First-principles data

We ran r²SCAN on trigonal K₃I₂Br (P3̄m1, #164) and found that its cell volume per atom is 41.6 Å^3/atom.
We ran r2SCAN+U+rVV10 on monoclinic V₂O₃(OH)₂ (C2/m, #12) and found that its cell volume per atom is 9.5 Å^3/atom.
We ran HSE06+D3 on GeTe7S16 (R-3m) and found that its cell volume per atom is 22.9 Å^3/atom.
When tetragonal Sc₄Si₂N (I4/mmm, #139) is calculated with r²SCAN, the cell volume per atom is 18.1 Å^3/atom.